the (100) MnPt₇ surface (Fm3̄m, #225) (MnPt₃ termination above 4 Pt and, on the other side, 4 Pt termination above MnPt₃) was studied in r²SCAN, where its average surface energy of the two slab faces equals 2.09 J/m² and its isotropic part of the mean tensile surface stress equals 2.9 N/m.